Crystal, Symmetry, System, Theory, Remark, Result
Al6Co5, "Immm, orthorhombic", -, r2SCAN, -, cell volume per atom 12 A^3/atom
Hf4SSe4Te3, "P1, triclinic", "neutral vacant hafnium site (next to 2 S and 4 Se), cell size N_atoms = 24", optB88-vdW, "doubtful: the cell, or its vacuum, may be too small for this result", density of electronic states g(E) within roughly 0.4 eV on either side of the Fermi level 0.369 states/eV per atom
CsCdInP2, C2/m, "(100) surface, 20.5 Å film", PBEsol, -, E_vac − E_VBM 3.7 eV
Cd3S4Te2Zn3, "Cm, monoclinic", "neutral cadmium antisite on the tellurium site (next to 1 Cd and 3 Zn), 36-atom host supercell, chemical potentials taken from the elemental phases", r2SCAN, -, defect formation energy 2.3 eV